With transition-state theory on HSE06-D3(BJ)//r²SCAN+rVV10 (no better than guessing on published processes), we obtain for the initial uptake of SnCl4 with no inhibitor on bare Si(100), with buckled dimers (p(2×2)) versus amorphous HfO2 with 6.7 OH per nm² (precursor at 10 Pa) (remark: r2SCAN+rVV10 missed its lab check on sticking probabilities; first steps on ideal surfaces, not a film's selectivity; one patch of a glass that a learned potential made; this approach missed its lab check on selectivity; uptake on HfO2 may be too high; uptake on bare Si may be too high) a log10 of the ratio of the uptake rate on bare Si to that on HfO2 at 250 °C of 0.0, a log10 of the ratio of the uptake rate on bare Si to that on HfO2 at 400 °C of 0.0 and a log10 of the ratio of the uptake rate on bare Si to that on HfO2 at 550 °C of 0.3.